First-principles data

Crystal & System & Method & Remark & Anharmonic wavenumber (Morse estimate) [cm-1] \\
\hline
α-cristobalite SiO2(101) with 4.9 single silanols per nm² & band of the O-H stretch of hydrogen-bonded OH bonded to Si (one mode per cell) at the reacting site after the step Hf-O-H* + Ti(OMe)4 → Hf-O-Ti(OMe)3* + MeOH (earlier: HfCl4 binds at O-H and loses Cl as HCl, then H2O replaces the grafted group's Cl with OH, releasing HCl (three times)), 1.6 nm² cell & r2SCAN+rVV10 & such values missed their lab check in r2SCAN+rVV10; the product may have lower forms; rough for a hydrogen-bonded group & 2777 \\
hydroxylated monoclinic HfO2(-111), with 2.3 terminal OH and 2.3 bridging OH per nm² & band of the O-H stretch of hydrogen-bonded OH bonded to two Hf (2 modes per cell) at the reacting site before the step O-H* + ZrCl4 → O-ZrCl3* + HCl, 1.3 nm² cell & r2SCAN+rVV10 & such values missed their lab check in r2SCAN+rVV10; rough for a hydrogen-bonded group & 2814 \\
β-Si$_3$N$_4$(0001) with surface densities of 6.0 nm⁻² for NH$_2$ and 6.0 nm⁻² for NH & band of the N-H stretch of hydrogen-bonded NH2 bonded to Si (one mode per cell) at the reacting site after the step N-HfCl2(NH2)* + NH3 → N-HfCl(NH2)2* + HCl (earlier: HfCl4 binds at N-H and loses Cl as HCl, then NH3 replaces the grafted group's Cl with NH2, releasing HCl), A$_{cell}$ = 1.5 nm² & r2SCAN+rVV10 & such values missed their lab check in r2SCAN+rVV10; the product may have lower forms; rough for a hydrogen-bonded group & 3082 \\
hydroxylated α-Al$_2$O$_3$(0001) slab bearing 15.3 bridging OH per square nanometer of surface & band of the O-H stretch of hydrogen-bonded OH bonded to two Al (one mode per cell) at the reacting site after the step O-H* + HfCl4 → O-HfCl3* + HCl, A$_{cell}$ = 1.4 nm² & r2SCAN+rVV10 & such values missed their lab check in r2SCAN+rVV10; the product may have lower forms; rough for a hydrogen-bonded group & 3498 \\
fully OH-covered Si-face 4H-SiC(0001) surface (one OH on each surface Si) & band of the O-H stretch of hydrogen-bonded OH bonded to Si (11 modes per cell) at the reacting site before the step O-H* + HfCl4 → O-HfCl3* + HCl, A$_{cell}$ = 1.0 nm² & r2SCAN+rVV10 & an idealized termination; rough for a hydrogen-bonded group & 3441 \\
zinc-blende ZnS(110) with 1 ML of H$_2$S (one per surface Zn), one-third dissociated into SH and H & band of the S-H stretch of weakly hydrogen-bonded SH2 bonded to Zn (the lower in wavenumber of 2 such; one mode per cell) at the reacting site before the step S-H* + HfCl4 → S-HfCl3* + HCl, A$_{cell}$ = 1.2 nm² & r2SCAN+rVV10 & rough for a hydrogen-bonded group & 2176 \\
a-InGaZnO$_4$ terminated by OH at an areal density of 6.9 nm⁻² & band of the O-H stretch of hydrogen-bonded OH bonded to Sn (one mode per cell) at the reacting site after the step O-SnMe3* + H2O → O-SnMe2(OH)* + CH4 (earlier: SnMe4 binds at O-H and loses Me as CH4), A$_{cell}$ = 1.2 nm² & r2SCAN+rVV10 & such values missed their lab check in r2SCAN+rVV10; one small patch, and a learned potential made the glass; the product may have lower forms; rough for a hydrogen-bonded group & 3176 \\